Simulation summary

GaAl4P4Sb (R3m) by DFT-PBEsol → θD from elastic constants 414.8 K
Mg2ZrTaN4 (P2/m) by DFT-PBEsol → θD from elastic constants 669.8 K
MgHfSiO5 (Cc) by DFT-PBEsol → θD from elastic constants 496.7 K
CSi11 (Pmm2) by DFT-r2SCAN → θD from elastic constants 695.1 K